TeS₂ (space group P3̄m1, trigonal) by HSE06+D3 => computed Eg^dir 0.67 eV, computed band gap with SOC 0.38 eV, ρ_calc 4.64 g/cm^3, signed distance to the hull of all other phases (positive above) 132 meV per atom
W₂Si₃As₃S₄ (space group P6̄, hexagonal) by HSE06 hybrid DFT => computed Eg^dir 1.66 eV
CsF (space group P6₃/mmc, hexagonal) by HSE06 hybrid DFT => computed Eg^dir 7.35 eV
Zn₄BiSb₇O₁₆ (space group P1, triclinic) by HSE06 hybrid DFT => computed Eg^dir 3.36 eV
NbTaK₂O₄ (space group P6̄m2, hexagonal) by HSE06 hybrid DFT => computed Eg^dir 2.06 eV
Ba2Te7O16 (space group C2) by HSE06 hybrid DFT => computed Eg^dir 4.01 eV, computed band gap with SOC 3.90 eV, ρ_calc 4.58 g/cm^3, signed distance to the hull of all other phases (positive above) 69 meV per atom
ZnHg₂Tl₂S₄ (space group C2/c, monoclinic) by HSE06 hybrid DFT => computed Eg^dir 2.42 eV
LaScB₂O₆ (space group R3̄, rhombohedral) by HSE06 hybrid DFT => computed Eg^dir 6.66 eV, computed band gap with SOC 6.65 eV, ρ_calc 4.24 g/cm^3, signed distance to the hull of all other phases (positive above) 12 meV per atom
CsCuZnTe2 (space group I-4m2) by HSE06 hybrid DFT => computed Eg^dir 1.71 eV, computed band gap with SOC 1.47 eV, ρ_calc 5.61 g/cm^3, signed distance to the hull of all other phases (positive above) 3 meV per atom
K2NbSbO6 (space group Fm-3m) by HSE06 hybrid DFT => computed Eg^dir 4.16 eV, ρ_calc 5.17 g/cm^3, signed distance to the hull of all other phases (positive above) 31 meV per atom
Ta2O3Cl3 (space group Amm2) by HSEsol => computed Eg^dir 1.55 eV, ρ_calc 4.44 g/cm^3
VCuLi₂O₄ (space group Pmn2₁, orthorhombic) by HSE06 hybrid DFT => computed Eg^dir 3.12 eV, ρ_calc 3.64 g/cm^3, signed distance to the hull of all other phases (positive above) 22 meV per atom
MoLiO₂ (space group P1̄, triclinic) by HSE06 hybrid DFT => computed Eg^dir 2.08 eV, ρ_calc 6.15 g/cm^3, signed distance to the hull of all other phases (positive above) 5 meV per atom
Co4Cr2O9 (space group P-3c1) by HSE06 hybrid DFT => computed Eg^dir 3.43 eV
NaLa2Ga3GeAs4O2 (space group P3m1) by HSE06 hybrid DFT => computed Eg^dir 0.22 eV, ρ_calc 5.26 g/cm^3, signed distance to the hull of all other phases (positive above) 29 meV per atom
VF₂ (space group P3̄m1, trigonal) by r2SCAN+U+rVV10 => computed Eg^dir 2.88 eV